[DFT-PBEsol] MnMgSSe, sheet (remark: not the ground state): net magnetic moment μ = 1.25 μB per atom
[DFT-PBEsol] EuSrTi2O6 (I-42m), +1% biaxial strain in the (100) plane: net magnetic moment μ = 0.68 μB per atom
[DFT-PBE] AlFeLa2O6 (#148), -4.5% uniaxial deformation along [0001]: net magnetic moment μ = 0.46 μB per atom
[DFT (LDA)] FeNiPt (#156), -1% biaxial strain parallel to (0001): net magnetic moment μ = 1.20 μB per atom
[DFT (LDA)] MoS2Se2V (#187), -1.5% biaxial strain parallel to (0001): net magnetic moment μ = 0.06 μB per atom
[mBJ] ilmenite-type MnO3Sn, +3% biaxial strain parallel to (0001): net magnetic moment μ = 0.00 μB per atom
[LDA (VWN)] Co3NiPt4 (#229): net magnetic moment μ = 0.99 μB per atom
[DFT-PBEsol] BaCCoO2 (#123), in the unit cell of SrCoCO2: net magnetic moment μ = 0.14 μB per atom